## interstitial H near the interface of pseudomorphic Al0.25Ga0.75As on GaAs(001), 2.8 Å into the Al0.25Ga0.75As from interface 1, bonded to 1 As + 1 Ga at charge +1, bonded to 1 Al at charge -1
HSE06 results
remark: one site in one model; its depth differs with its charge; this method missed its lab check
Et − Ev (+1/-1), GaAs: 0.66 eV
trap depth below the GaAs conduction band edge, +1/-1 transition: 0.59 eV
Et − Ev (+1/-1), Al0.25Ga0.75As: 0.80 eV
trap depth below the Al0.25Ga0.75As conduction band edge, +1/-1 transition: 0.77 eV

## interstitial H close to the interface of Al2O3 on the As-terminated (001) surface of GaAs, 2.4 Å into the GaAs from interface 2, the lower As-terminated (001) face of GaAs against Al2O3, bonded to 1 As at charge +1, bonded to 1 Ga at charge -1
HSE06 results
remark: one site in one model; its depth differs with its charge; this method missed its lab check
Et − Ev (+1/-1), GaAs: 1.08 eV
trap depth below the GaAs conduction band edge, +1/-1 transition: 0.16 eV
(+1/-1) charge transition level above the a-Al2O3 VBM: 4.74 eV
(+1/-1) charge transition level below the CBM of amorphous Al2O3: 0.70 eV

## O vacancy near the HfO2/Ga-terminated GaAs(001) interface, 1.1 Å into the amorphous HfO2 from interface 2, the lower cation-terminated (001) face of GaAs against HfO2, at a site bonded to 1 Ga + 2 Hf
TASK results
remark: one site in one model; a metastable level in HSE06; the same calculation in HSE06 missed its lab check
Et − Ev (+1/0), GaAs: 0.17 eV

## near-interface P vacancy in a pseudomorphic In0.5Ga0.5P/GaAs(001) heterostructure, 0.7 Å into In0.5Ga0.5P from interface no. 1, site having 3 Ga and 1 In atoms as bonding partners
HISS results
remark: one site in one model; a metastable level in HSE06; includes a wider rearrangement of the stack; not converged with the cell's size; the same calculation in HSE06 missed its lab check
Et − Ev (-2/-3), GaAs: 1.44 eV